formula, space group, method, result
hexagonal Zn3YSb3, "P63/mmc, hexagonal", HSE06, theoretical least direct gap 0.73 eV; theoretical band gap with spin-orbit coupling 0.00 eV
α-SrGeP2O8, -, r2SCAN, mean electron effective mass 0.67 electron masses
cubic AuCuSi, "F-43m, cubic", r2SCAN, states at Fermi level with spin-orbit coupling 0.35 per eV per atom
monoclinic Ca2OBrF, "C2/m, monoclinic", r2SCAN+SOC, valence spin splitting 0.00 meV; valence spin splitting coefficient α 0.00 eV Å; conduction spin splitting 0.00 meV; conduction spin splitting coefficient α 0.00 eV Å